Calculated properties

Crystal, Symmetry, Functional, Result
MgZrIn2, I4/mmm, DFT-r2SCAN, enthalpy of formation -0.28 eV/atom
GdF3, Pnma, DFT-r2SCAN, hole effective density of states (Nv) at room temperature 1.3e+21 cm⁻³; ΔE to next VB (same spin) 0.00 eV; ΔE to VB top of opposite spin 0.16 eV
Ca₂MgAsP, "Cmc2₁, orthorhombic", r2SCAN shifted to the HSE06 gap, long-wavelength refractive index 2.71; optical permittivity ε_opt 7.36; refractive index n (λ = 589 nm) 3.08; double refraction at long wavelengths 0.018; birefringence at 589 nm 0.025; direct absorption edge (α = 1 μm⁻¹) 2.26 eV
zinc gallium chromium selenide (Zn₂GaCr₃Se₈), "R-3m, rhombohedral", DFT-r2SCAN, V_zz(Zn) 0.27 ×10²¹ V/m²; η of the EFG at Zn 0.00; magnitude of the Zn quadrupole coupling constant 0.788 MHz; maximum zinc nuclear quadrupole resonance (NQR) frequency 0.236 MHz; V_zz(Ga) -0.44 ×10²¹ V/m²; η of the EFG at Ga 0.00